Computed values

At the rVV10 level, monoclinic hafnium zirconium oxide HfZrO4 (Pc, no. 7) shows a computed direct band gap of 3.879 eV.
At the MACE-MPA-0 (machine-learned potential) level, LuSc3AlN5 (R3m) (remark: without LO-TO splitting) shows a top zone-centre optical mode of 670 1/cm.
According to PET-OMat-S (machine-learned potential), orthorhombic Sc-Zr-Nb-Ag compound Sc2ZrNbAg4 (Pmm2, no. 25) has a formation enthalpy of -0.01 eV per atom.
Experiment gives Se (P3221) a bulk modulus of 9.1 GPa (hexagonal, 298 K). At the r2SCAN+rVV10 level, trigonal Se (P3221, no. 154) shows a compression modulus of 21 GPa.